Calculated properties

C₁₁H₁₁Fe₂NO₇S₂ [No. 2] / r2SCAN+rVV10 / C 2p electron count per atom (filled states) 2.5 / centroid of the occupied C 2p PDOS (E_VBM = 0) -5.79 eV / O 2p electron count per atom (filled states) 4.4 / centroid of the occupied O 2p PDOS (E_VBM = 0) -6.07 eV / S 3p electron count per atom (filled states) 4.2 / centroid of the occupied S 3p PDOS (E_VBM = 0) -2.90 eV
La₄AlSi [No. 160] / r2SCAN meta-GGA / La 5d electron count per atom (filled states) 2.2 / mean energy of the filled lanthanum 5d states measured from the Fermi level -1.27 eV / La 4f electron count per atom (filled states) 0.1 / mean energy of the filled lanthanum 4f states measured from the Fermi level -1.01 eV / Al 3p electron count per atom (filled states) 2.1 / mean energy of the filled aluminum 3p states measured from the Fermi level -1.73 eV
BaYRh₄ [No. 216] / r2SCAN meta-GGA / L* 80 / CIELAB a* (+ red, − green) 9 / CIE b* 8 / chroma in the CIE L*a*b* colour space 12
C₂₆H₂₈CdN₄O₈ [No. 2] / r2SCAN+rVV10 / elastic tensor component C45 -3.4 GPa / elastic tensor component C46 -0.9 GPa / elastic tensor component C56 -0.7 GPa
TaNbMn₂ [No. 123] / r2SCAN meta-GGA / average volume per atom 14.2 A^3/atom
LaNiPuO₆ [No. 163] / HSE06 hybrid DFT / calculated E_g (direct) 2.71 eV
Y2CoAl [P4/mmm] / r2SCAN meta-GGA / ΔE_f -0.31 eV/atom
Li11Nb12O36 [P1] / r2SCAN meta-GGA / elastic tensor component C24 9.9 GPa / elastic tensor component C25 -2.3 GPa / elastic tensor component C26 2.8 GPa / elastic tensor component C34 1.3 GPa / elastic tensor component C35 1.4 GPa / elastic tensor component C36 0.1 GPa
Sc₃AgAu [No. 63] / r2SCAN meta-GGA / ΔE_f -0.46 eV/atom
La₂PdSn₄ [No. 38] / r2SCAN meta-GGA / DOS(E_F) 0.39 per eV per atom
Bi₄V₂O₁₁ [No. 14] / r2SCAN meta-GGA / average QTAIM atomic volume of Bi 18.5 Å3 / average QTAIM atomic volume of V 7.3 Å3 / average QTAIM atomic volume of O 14.3 Å3
Ni₆In₂C [No. 225] / r2SCAN meta-GGA / DOS(E_F) 0.76 per eV per atom
BaCoNiAs₂ [No. 119] / r2SCAN meta-GGA / As 4s electron count per atom (filled states) 1.7 / mean energy of the filled arsenic 4s states measured from the Fermi level -11.59 eV / As 4p electron count per atom (filled states) 4.2 / mean energy of the filled arsenic 4p states measured from the Fermi level -3.74 eV
8H hexagonal BaMnO₃ / r2SCAN+U / avg. Bader charge (Ba) 1.63 e / avg. Bader charge (Mn) 1.94 e / avg. Bader charge (O) -1.19 e
KFePO4 [P21/c] / r2SCAN+U / E above hull 0.0 meV atom⁻¹ / crystal density 3.06 g cm⁻³
NbFeAl [Imma] / r2SCAN meta-GGA / Nb 4d projected DOS at the Fermi level (states/eV per Nb atom) 0.87 / Fe 3d projected DOS at the Fermi level (states/eV per Fe atom) 0.63 / Al 3p projected DOS at the Fermi level (states/eV per Al atom) 0.15
Ca₂Pd₃Ge₂ [No. 51] / r2SCAN meta-GGA / ρλ along the worst axis 65.9 ×10⁻¹⁶ Ω m²
Sr2TmSbO6 [P21/c] / r2SCAN meta-GGA / Tm 5d electron count per atom (filled states) 1.3 / centroid of the occupied Tm 5d PDOS (E_VBM = 0) -2.24 eV / Sb 5s electron count per atom (filled states) 0.7 / centroid of the occupied Sb 5s PDOS (E_VBM = 0) -7.11 eV / Sb 5p electron count per atom (filled states) 1.1 / centroid of the occupied Sb 5p PDOS (E_VBM = 0) -3.92 eV
Na₄CdP₂ [No. 166] / r2SCAN+rVV10 shifted to the HSE06 gap / calculated onset energy in excess of the band gap E_g 0.54 eV / direct absorption onset at α = 10 μm⁻¹ 2.63 eV / direct absorption coefficient at 589 nm 2.2 per μm / photovoltaic efficiency limit of a 0.5 μm film from direct optical transitions 17.1 %
Nb4ZnB [P4/mcc] / r2SCAN meta-GGA / shear modulus 99.8 GPa / modulus of elasticity 254 GPa / Poisson's ratio 0.27 / crystal density 8.12 g cm⁻³ / incompressibility K 187 GPa / universal anisotropy index A^U 0.36
SrCuBi [P63/mmc] / r2SCAN+rVV10 / principal component of the electric field gradient at the strontium site -0.48 ×10²¹ V/m² / Sr-site field-gradient asymmetry parameter 0.00 / size of the Sr NMR quadrupolar coupling C_Q 3.54 MHz / highest pure quadrupole resonance frequency of strontium 0.590 MHz / principal component of the electric field gradient at the copper site 6.91 ×10²¹ V/m² / Cu-site field-gradient asymmetry parameter 0.00
Ni₅P₂ [No. 185] / r2SCAN meta-GGA / ρλ along the worst axis 40.7 ×10⁻¹⁶ Ω m²
AgBSe2 [C2/c] / r2SCAN+rVV10 shifted to the HSE06 gap / calculated onset energy in excess of the band gap E_g 0.41 eV / direct absorption onset at α = 10 μm⁻¹ 2.82 eV / direct absorption coefficient at 589 nm 0.00 per μm / photovoltaic efficiency limit of a 0.5 μm film from direct optical transitions 12.5 %
KGd2AgS4 [Cmcm] / r2SCAN meta-GGA / average volume per atom 24.5 A^3/atom
HfZrFeIr [F-43m] / r2SCAN meta-GGA / average volume per atom 17.0 A^3/atom
Tl2Ti(IO3)6 [R-3] / r2SCAN meta-GGA / principal component of the electric field gradient at the thallium site 3.81 ×10²¹ V/m² / Tl-site field-gradient asymmetry parameter 0.00 / principal component of the electric field gradient at the titanium site -0.32 ×10²¹ V/m² / Ti-site field-gradient asymmetry parameter 0.00 / size of the Ti NMR quadrupolar coupling C_Q 1.88 MHz / highest pure quadrupole resonance frequency of titanium 0.403 MHz
Cr₂MnCo [No. 99] / r2SCAN meta-GGA / average QTAIM atomic volume of Cr 12.1 Å3 / average QTAIM atomic volume of Mn 12.1 Å3 / average QTAIM atomic volume of Co 13.4 Å3
C9H11N3O2 [Cc] / r2SCAN+rVV10 / calculated VBM–CBM gap 2.93 eV
C₁₅H₁₀F₃NO₂ [No. 4] / r2SCAN + spin-orbit coupling / E_g (r2SCAN+SOC) 3.01 eV
BaY₃Ru [No. 51] / r2SCAN meta-GGA / Ba 5p electron count per atom (filled states) 5.9 / mean energy of the filled barium 5p states measured from the Fermi level -14.14 eV / Y 4d electron count per atom (filled states) 2.0 / mean energy of the filled yttrium 4d states measured from the Fermi level -1.47 eV / Ru 4d electron count per atom (filled states) 7.5 / mean energy of the filled ruthenium 4d states measured from the Fermi level -2.31 eV
SrPdBi [No. 194] / r2SCAN+rVV10 / Pd 4d electron count per atom (filled states) 9.5 / mean energy of the filled palladium 4d states measured from the Fermi level -2.48 eV / Bi 6s electron count per atom (filled states) 1.7 / mean energy of the filled bismuth 6s states measured from the Fermi level -10.74 eV / Bi 6p electron count per atom (filled states) 4.1 / mean energy of the filled bismuth 6p states measured from the Fermi level -2.09 eV
LiY₄BiS₈ [No. 160] / r2SCAN+rVV10 / electron DOS effective mass 1.1 mₑ / effective density of states for electrons at T = 300 K 3.1e+19 per cm³ / energy separation to the next conduction band 0.00 eV / effective mass of holes 0.82 mₑ / density of states effective mass of holes 1.4 mₑ / VB effective density of states at 300 K 4.1e+19 per cm³